BaNpP2O8 in C2/c, neutral O vacancy (site 3 of 4), 48-atom cell, from the pure elements / PBEsol / defect formation energy: 4.6 eV
KGeH₃ in P2₁/m, no. 11, In_Ge defect, substitution level 1/6 / r2SCAN / total magnetic moment per cell: 1 Bohr magnetons / largest atomic spin magnetic moment: 0.036 Bohr magnetons
RhPdNiAl (110) surface in F4̄3m, no. 216, 8.4 Å thick film / PBEsol / work function φ: 5.0 eV
FrNbF₆ (112̄0) surface in R3̄, no. 148, 12.2 Å thick film / TM / CBM depth below vacuum: 3.9 eV
CaNi2Cu4 in I4/mmm, (100) surface, 9.3 Å film / HSE12 / electronic DOS in a window of about ±0.2 eV centered on the Fermi energy: 0.265 states/eV per atom
CBiO₃, 2D sheet / HISS / ionisation energy: 6.2 eV
Cd₃Hg₂SeTe₄ (100) surface in Imm2, no. 44, 6.8 Å thick film / PBEsol+D3(BJ) (remark: doubtful: it includes the strain energy of another functional's geometry) / surface energy γ: 0.5 J/m^2
Pt₄Ag, (101) thin film, parent-cubic {531} orientation, thickness of about 10 Å, with replacement of the outermost platinum by nickel / PBEsol / net magnetization: 0.2 Bohr magnetons per atom